According to AM05, KNO2 (space group Imm2) has a heat of formation of -1.17 eV atom⁻¹. Experiment gives KNO2 (orthorhombic) a formation enthalpy of -369.82 kJ/mol (298.15 K).
According to MACE-MPA-0 (machine-learned potential), Ag5Zn (space group Pmmm) has a heat of formation of -0.02 eV atom⁻¹.
At the HISS+SOC level, Cu2CdGeS2Se2 (space group Fmm2) shows a calculated band-gap energy of 1.80 eV.
According to SevenNet-l3i5 (machine-learned potential), CsBaCO3F (space group P-6m2) has a volume per atom of 20.7 A^3/atom.
At the r2SCAN level, Pd3Si2 (space group R-3m) (-1.2% isotropic strain within the (0001) plane) shows a unit-cell parameter a of 2.854 Å, a cell parameter along the c axis of 29.95 Å, a calculated density of 8.852 g/cm³, an avg. NN distance r_NN of 2.474 Å, a shortest Pd–neighbor distance in the first coordination shell of 2.447 Å and a maximum first-shell bond length around palladium of 2.854 Å.
According to PBEsol, Ca2PtGaO6 (space group R-3) (P = 4 GPa) has a lowest optical-branch frequency at the BZ center (negative for an imaginary mode) of 59.56 cm⁻¹.
According to r2SCAN, CaLa2SnO6 (space group R3) (remark: without LO-TO splitting) has a highest phonon wavenumber at q = 0 (without LO–TO splitting) of 639 cm⁻¹.
At the r2SCAN level, NaGaSiO4 (space group I-4) shows a calculated density of 3.256 g/cm³, an avg. NN distance r_NN of 1.766 Å, a unit-cell parameter a of 4.958 Å, a cell parameter along the c axis of 7.668 Å and an average distance from the Si site to its 4 nearest neighbors of 1.633 Å.